Calculated properties

Al₇Mo (Pm-3)
functional: EAM (force field)
longitudinal speed of sound in a polycrystal: 5.857 km/s
transverse speed of sound in a polycrystal: 2.690 km/s
elastic Debye temperature: 347.6 K

Al₅As₂Sb₃ (R3m)
functional: TPSS
mean electron effective mass: 0.12 m_e

B2 CoTi
functional: GGA-PBE
volume: 13.2 Å³/atom

GaIn₄P₄As (R3m)
functional: SCAN
hole mass (harmonic mean over directions): 0.139 m_e

Ga₄TeSe₃ (P3m1), under an applied pressure of 3 GPa
functional: PBEsol+D3(BJ)
hole mass (harmonic mean over directions): 0.133 m_e

CuZnO₂ (P-6m2)
functional: GGA-PBEsol
remark: doubtful
net magnetic moment: 0.02 μB/atom

Na6GeS (P-6m2), at 1 GPa
functional: GGA-PBEsol
density of states within about 0.2 eV of the Fermi level: 0.269 states/eV per atom

TaMo₂ReS₈ (P-6m2)
functional: LDA
density of states within about 0.4 eV of the Fermi level: 0.387 states/eV per atom

BaSnS2 (P21/c), +2% uniaxial strain along [010], other dimensions held
functional: GGA-PBEsol
lowest optical phonon at the zone centre (negative if imaginary): 20.63 cm⁻¹
mean electronic relative permittivity: 7.612
long-wavelength refractive index (mean over directions): 2.759

LaAl₃C₃ (P6₃/mmc), under an applied pressure of 9 GPa
functional: r²SCAN
density of states within about 0.4 eV of the Fermi level: 0.144 states/eV per atom

GeSi₅ (P3m1), (0001) plane strained biaxially by -1%
functional: PET-OMAD-S (machine-learned potential)
energy relative to the unstrained cell: 2.453 meV/atom
mean in-plane stress, positive in tension: -1.976 GPa

LiBiO₂ (R-3m)
functional: HSE06+D3(BJ)-ATM
theoretical band gap: 2.13 eV

Si₅Ge₃Sn₂ (R3m)
functional: GGA-PBE
lattice constant a: 4.081 Å
lattice constant c: 50.38 Å
density: 4.085 g/cm³
mean distance to the nearest neighbour: 2.460 Å
shortest distance from Sn to its first shell of neighbours: 2.581 Å
longest distance from Sn to its first shell of neighbours: 2.624 Å

Fe₅Co₆Pt₂Ni (P4mm)
functional: PET-OMat-S (machine-learned potential)
volume: 12.0 Å³/atom

CoCu (C2/m)
functional: GGA-PBE
shortest distance from Cu to its first shell of neighbours: 2.458 Å
longest distance from Cu to its first shell of neighbours: 2.642 Å

SnSi4C3Ge2 (R3m)
functional: GFN1-xTB (tight binding)
density of states within about 0.2 eV of the Fermi level: 0.121 states/eV per atom